Computed values

With HSE06 (partly with r2SCAN force constants) + T-matrix, we obtain for Ni substituting for Si (NiSi) in 3C-SiC (F-43m) (net charge: -1, number of unpaired electrons: 3) (remark: not checked against measurements; the defect's scattering is probably a little low; a weak resonance can come from the cell's size; leaves out scattering by the defect's spin or reorientation; from a small supercell, whose images affect the defect strongly) a resonance frequency for phonon scattering of 6.0 THz.